DFT results

1. Al5InGa2Te4Se4 (Pm): PET-MAD-S 1.6+D3(BJ) (machine-learned potential) volume per atom 28 A^3/atom
2. ordered Ba0.25Ca0.75Al2 (Cm): optPBE-vdW D(E) averaged from about 0.4 eV below to about 0.4 eV above EF 0.517 states/eV per atom
3. ordered Mg0.5Zn0.375Cd0.125S (P1): HSE06 hybrid DFT mass per unit volume 3.131 g cm⁻³, average distance from each atom to its closest neighbor 2.389 Å, unit-cell parameter a 7.560 Å, lattice constant b 7.569 Å, c 7.923 Å, mean nearest-neighbour (NN) distance of cadmium for a coordination number of 4 2.525 Å
4. Ru2SrSiP (I4mm): GGA-PBEsol D(E) averaged from about 0.4 eV below to about 0.4 eV above EF 0.442 states/eV per atom